Simulation summary

Sr3NbV2O9 [P2] was studied in r2SCAN+U, where its average Bader volume per Sr atom equals 15.6 Å3, its average Bader volume per Nb atom equals 8.6 Å3, its average Bader volume per V atom equals 7.1 Å3 and its average Bader volume per O atom equals 12.4 Å3.
Within r²SCAN, LaGe5 [Immm] is found to have an average Bader volume per La atom of 22.1 Å3 and an average Bader volume per Ge atom of 21.0 Å3.
Within r²SCAN, LaPt3Sn [P4mm] is found to have an average Bader volume per La atom of 20.8 Å3, an average Bader volume per Pt atom of 21.9 Å3 and an average Bader volume per Sn atom of 20.8 Å3.
Within r2SCAN+U, K2PuCl4F2 [P-1] is found to have an average Bader volume per K atom of 21.1 Å3, an average Bader volume per Pu atom of 17.6 Å3, an average Bader volume per Cl atom of 34.5 Å3 and an average Bader volume per F atom of 17.1 Å3.
Within r2SCAN+rVV10, AgMgGaSe3 [Cm] is found to have an average Bader volume per Ag atom of 23.5 Å3, an average Bader volume per Mg atom of 6.8 Å3, an average Bader volume per Ga atom of 14.8 Å3 and an average Bader volume per Se atom of 35.1 Å3.
TbBiBr6 [C2] was studied in r2SCAN+rVV10, where its average Bader volume per Tb atom equals 16.4 Å3, its average Bader volume per Bi atom equals 21.7 Å3 and its average Bader volume per Br atom equals 39.6 Å3.
Within r²SCAN, Cu2AuSi [Pmmm] is found to have an average Bader volume per Cu atom of 11.2 Å3, an average Bader volume per Au atom of 18.2 Å3 and an average Bader volume per Si atom of 13.4 Å3.
Within r2SCAN+rVV10, Y4Bi3 [I-43d] is found to have an average Bader volume per Y atom of 19.0 Å3 and an average Bader volume per Bi atom of 43.1 Å3.
Within r2SCAN+rVV10, NpS2Cl2 [C2/m] is found to have an average Bader volume per Np atom of 18.2 Å3, an average Bader volume per S atom of 27.0 Å3 and an average Bader volume per Cl atom of 29.3 Å3.
Within r2SCAN+U, Mn3Fe2Sn(PO4)6 [P1] is found to have an average Bader volume per Mn atom of 7.3 Å3, an average Bader volume per Fe atom of 11.2 Å3, an average Bader volume per Sn atom of 9.6 Å3, an average Bader volume per P atom of 2.8 Å3 and an average Bader volume per O atom of 15.1 Å3.
Sr2Rh3Sb4 [Fmmm] was studied in r²SCAN, where its average Bader volume per Sr atom equals 19.4 Å3, its average Bader volume per Rh atom equals 21.2 Å3 and its average Bader volume per Sb atom equals 28.6 Å3.
Rb2LiVBr6 [C2/m] was studied in r2SCAN+U+rVV10, where its average Bader volume per Rb atom equals 29.1 Å3, its average Bader volume per Li atom equals 3.6 Å3, its average Bader volume per V atom equals 10.2 Å3 and its average Bader volume per Br atom equals 36.8 Å3.
TiTcCoGe [F-43m] was studied in r²SCAN, where its average Bader volume per Ti atom equals 9.0 Å3, its average Bader volume per Tc atom equals 16.7 Å3, its average Bader volume per Co atom equals 12.8 Å3 and its average Bader volume per Ge atom equals 14.0 Å3.
Y2Pd4Ga3 [Cmce] was studied in r²SCAN, where its average Bader volume per Y atom equals 15.3 Å3, its average Bader volume per Pd atom equals 21.0 Å3 and its average Bader volume per Ga atom equals 15.2 Å3.
Within r²SCAN, La2YNi2B2N3 [I4/mmm] is found to have an average Bader volume per La atom of 18.2 Å3, an average Bader volume per Y atom of 14.2 Å3, an average Bader volume per Ni atom of 12.1 Å3, an average Bader volume per B atom of 6.8 Å3 and an average Bader volume per N atom of 15.2 Å3.
Within r²SCAN, Mo4Cr [I4/m] is found to have an average Bader volume per Mo atom of 15.8 Å3 and an average Bader volume per Cr atom of 12.0 Å3.
C16H12Cd3N2O16 [P-1] was studied in r2SCAN+rVV10, where its average Bader volume per N atom equals 11.8 Å3, its average Bader volume per H atom equals 3.0 Å3, its average Bader volume per Cd atom equals 14.5 Å3, its average Bader volume per C atom equals 7.2 Å3 and its average Bader volume per O atom equals 16.5 Å3.
Within r²SCAN, δ′-LiAl3 [Pm-3m] is found to have an average Bader volume per Li atom of 3.3 Å3 and an average Bader volume per Al atom of 20.2 Å3.
Within r²SCAN, Y2Co3Ru [P63/mmc] is found to have an average Bader volume per Y atom of 14.4 Å3, an average Bader volume per Co atom of 15.5 Å3 and an average Bader volume per Ru atom of 21.0 Å3.
Within r2SCAN+rVV10, Rb2Te3 [Pnma] is found to have an average Bader volume per Rb atom of 30.0 Å3 and an average Bader volume per Te atom of 46.6 Å3.
Y4Pd3Zn [Pmm2] was studied in r²SCAN, where its average Bader volume per Y atom equals 16.9 Å3, its average Bader volume per Pd atom equals 29.1 Å3 and its average Bader volume per Zn atom equals 26.2 Å3.
Within r²SCAN, Y4IrAl3 [Pmm2] is found to have an average Bader volume per Y atom of 18.0 Å3, an average Bader volume per Ir atom of 36.4 Å3 and an average Bader volume per Al atom of 27.9 Å3.
Within r2SCAN+rVV10, C18H12Br2O2 [P21] is found to have an average Bader volume per C atom of 9.8 Å3, an average Bader volume per H atom of 6.7 Å3, an average Bader volume per O atom of 13.3 Å3 and an average Bader volume per Br atom of 34.7 Å3.
Ca2Pt4Ga3 [Cmce] was studied in r²SCAN, where its average Bader volume per Ca atom equals 12.6 Å3, its average Bader volume per Pt atom equals 23.7 Å3 and its average Bader volume per Ga atom equals 13.4 Å3.